DFT results

crystal & space group & case & method & remark & result \\
\hline
YSc5N6 & C2/m & (131) surface, ending in YSc5N6 over YSc5N6, from the bulk band edges & r²SCAN & - & ionization energy 3.62 eV \\
(010)-oriented Y$_{2}$TiVO$_{6}$ surface & P2$_{1}$/c, #14 & top layer O, then O and Y & r²SCAN+U & - & tensile surface stress averaged over directions 0.4 N/m \\
Y$_{5.333}$In$_{0.667}$WO$_{12}$ & R$\bar{3}$, #148 & random solid solution & r²SCAN & - & formation energy -3.44 eV/atom \\
ZnGe(As$_{0.75}$P$_{0.25}$)$_{2}$ & I$\bar{4}$2d, #122 & random solid solution & HSE06 & - & gaps to the conduction edge at other points (zone-boundary point k = (0.5, 0.5, 0)) 1.46 eV; gaps to the conduction edge at other points (near k = (0.14, 0, 1)) 1.57 eV \\
(110)-oriented In$_{2}$GeTe surface & I$\bar{4}$2d, #122 & top layer In, then GeTe, from the bulk band edges & HSE06 & - & electron affinity 4.41 eV \\
BaSr$_{3}$O$_{4}$ & Cmmm, #65 & N substituting for O (NO), lattice site 4i, frac. coords [0, 0.26, 0] & r²SCAN with HSE06 band edges & - & transition level above valence band (+1/0) 0.89 eV; transition level below conduction band (+1/0) 3.28 eV; transition level above valence band (0/-1) 2.37 eV; transition level below conduction band (0/-1) 1.79 eV \\
(001)-oriented SrCa$_{2}$SnTe$_{4}$ surface & P2/m, #10 & top layer half a plane of SrSn, then 2 Te, from the bulk band edges & HSE06 & - & electron affinity 1.19 eV \\
Nb$_{4}$O$_{5}$ & P4$_{2}$/nmc, #137 & - & r²SCAN & - & net magnetic moment 0.00 μB/atom \\
Ga3AlP4 & P-43m & (210) surface, ending in half a plane of GaAl over 2 P & r²SCAN & - & empty surface states below conduction bottom 0.53 eV; tensile surface stress averaged over directions 1.4 N/m \\
Ba$_{2}$(BO$_{3}$)Br & P$\bar{3}$m1, #164 & K substituting for Ba (KBa), Wyckoff position 2d (1/3, 2/3, 0.7), most favorable growth conditions for the defect & r²SCAN with HSE06 band edges & further charges may be stable & formation energy with Fermi level at valence band top (charge 0) 0.98 eV; formation energy with Fermi level at valence band top (charge -1) 2.04 eV \\
C4H8CaO10P2 & P2/c & - & r²SCAN+rVV10 & - & exfoliation energy 29.0 meV/Å²; exfoliation energy 23 meV/atom; exfoliation energy without relaxing the layer 54.9 meV/Å²; layer ionisation energy 7.87 eV \\
cubic Y2O3 & Ia-3 & B on O's site & r²SCAN with HSE06 band edges & further charges may be stable & transition level above valence band (+3/+2) 3.46 eV; transition level below conduction band (+3/+2) 2.20 eV; transition level above valence band (+2/0) 4.13 eV; transition level below conduction band (+2/0) 1.52 eV; transition level above valence band (0/-1) 4.43 eV; transition level below conduction band (0/-1) 1.23 eV \\
olivine-type Mg$_{2}$SiS$_{4}$ & - & S self-interstitial (S$_{i}$) & r²SCAN with HSE06 band edges & - & unpaired electrons (charge +2) 0.00; unpaired electrons (charge +1) 1; unpaired electrons (charge 0) 0.00; unpaired electrons (charge -2) 0.00 \\
(10$\bar{1}$0)-oriented magnesium carbodiimide surface & P6$_{3}$/mmc, #194 & top layer CN$_{2}$, then 2 Mg, from the bulk band edges & HSE06 & - & ionization energy 6.99 eV \\
(101)-oriented CuGaTeSe surface & I2$_{1}$2$_{1}$2$_{1}$, #24 & top layer Cu, then Se, from the bulk band edges & HSE06 & - & electron affinity 4.08 eV \\
(100)-oriented TlPrMo$_{2}$O$_{8}$ surface & P4/nnc, #126 & top layer 2 O, then 2 O and TlPrMo$_{2}$, from the bulk band edges & HSE06 & 4f levels left out & ionization energy 8.06 eV \\